Calculated properties

* Na2BaNb2O7 (I4/mmm): HSE06 calculated minimum vertical gap between the valence and conduction bands 3.21 eV
* CuCrF6 (R-3): r2SCANh maximum local magnetic moment 2.28 μB, saturation magnetization 0.13 T
* TaCuGa (Cmcm): r2SCAN calculated bandgap 0.0 eV
* ordered In0.5Ga0.5S (P2_1/m): r2SCAN+rVV10 with independent particles and r2SCAN+rVV10's gap ε_∞ (IPA) 6.87, polarization anisotropy of the absorption onset 1.32 eV
* NiSi2P3 (Cmc2_1): r2SCAN crystal density 3.34 g cm⁻³, decomposition energy (negative if stable) 52 meV/atom, atomization energy per atom 4.29 eV per atom, N(E_F) 0.41 per eV per atom
* MoAl5 (P6322): r2SCAN formation energy -0.3 eV per atom
* CsCuCl2 (I-4m2): r2SCAN+rVV10 crystal density 4.30 g cm⁻³, decomposition energy (negative if stable) 50 meV/atom, atomization energy per atom 3.35 eV per atom
* CsBeB3N4 (P6_3/mmc): r2SCAN net spin moment 0.0 Bohr magnetons per atom
* SrBi2Te4 (R-3m): HSE06 calculated minimum vertical gap between the valence and conduction bands 1.12 eV
* LiBi(TeO3)2 (Pc): r2SCAN atomic volume 16 A^3/atom
* Nb2BeN (Cmcm): r2SCAN calculated bandgap 0.0 eV
* ZnPtTeO6 (P321): r2SCAN formation energy -1.1 eV per atom
* Cd3Si6P8 (P4_332): r2SCAN+rVV10 net spin moment 0.0 Bohr magnetons per atom
* MoSi2-type Zr2Pd (I4/mmm): r2SCAN formation energy -0.5 eV per atom
* MgBeF4 (Cmcm): r2SCAN+rVV10 decomposition energy (negative if stable) 33 meV/atom
* RbCrSCl (P4/nmm): r2SCAN+rVV10 (remark: the magnetic order is undecided) maximum local magnetic moment 3.39 μB, saturation magnetization 0.00 T, energy by which FM order is favored over the best competing order 0.0 meV per magnetic atom
* CaCdO2 (R-3m): r2SCAN net spin moment 0.0 Bohr magnetons per atom
* MgSc2Te4 (Fd-3m), temperature: 300, grain: 50: Boltzmann equation in PET-MAD, on a structure that the potential relaxed and DFT didn't average lattice thermal conductivity at room temperature from the Boltzmann transport equation with a machine-learned potential 4.18 W/m-K, MLIP-BTE lattice thermal conductivity κ_L in the best-conducting direction at room temperature 4.18 W/m-K, MLIP-BTE phonon thermal conductivity at room temperature, minimised over all directions 4.18 W/m-K, κ_L,max/κ_L,min at room temperature (MLIP, BTE) 1.00, directionally averaged lattice thermal conductivity κ_L of the isotopically pure crystal at room temperature from the phonon BTE with an ML potential 4.26 W/m-K, average fractional linewidth Γ/ω at room temperature from the phonon BTE with an ML potential 1.2 %
* LaRhSbO (P4/nmm): anisotropic Eliashberg theory in PBEsol anisotropic Eliashberg T_c 0.2 K
* Li3Sn (Fm-3m): r2SCAN formation energy -0.4 eV per atom
* POF3 (P-3m1): r2SCAN+rVV10 net spin moment 0.0 Bohr magnetons per atom
* TlAlS2 (I4/mcm): r2SCAN+rVV10 formation energy -1.0 eV per atom
* NaBaInAs2 (C2/m): HSE06 net spin moment 0.0 Bohr magnetons per atom
* Na3AlAs2 (Ibam): DD-r2SCANH with spin-orbit coupling calculated bandgap 2.2 eV